Calculated properties

At the r²SCAN level, SrHg4O5 (space group I4/m) shows an E_f of -0.83 eV atom⁻¹.

According to r²SCAN, C15 CaNi2 (space group Fd-3m) has an E_f of -0.12 eV atom⁻¹.

At the HSE06 level, BaFeO3 (space group I4/mmm) shows an E_f of -1.99 eV atom⁻¹.

At the r²SCAN+rVV10 level, Y2Bi4O8Te (space group P4_2/mcm) shows an E_f of -2.05 eV atom⁻¹.